First-principles data

formula; space group; case; theory; remark; isotropic hyperfine coupling constant of ⁶⁷Zn [MHz]; b(⁶⁷Zn) (hyperfine convention A∥ = a + 2b) [MHz]
ZnO (zinc monoxide); -; pair made of H at an interstitial site and a Zn monovacancy (Hᵢ–V_Zn), charge +1, spin 1, about Cs symmetry, nucleus: Zn with 4 O at 1.94 to 2.01 Å, 2.01 Å from the atom with the most spin, mean of 2 alike, the lower in isotropic coupling's size of 2 such; DD-PBE0 on HSE06 geometries; the isotropic part lacks core polarization; -9.54; -0.96
InGaZnO₄ (indium gallium zinc oxide); P2/m; Ga monovacancy (VGa), Ga and Zn ordered in rows, charge 0, spin 1/2, about C1 symmetry, nucleus: Zn with 5 O at 1.95 to 2.24 Å, 2.94 Å from the atom with the most spin; PBEsol on HSE06 geometries; "the state is in doubt; the isotropic part lacks core polarization"; -6.91; -0.75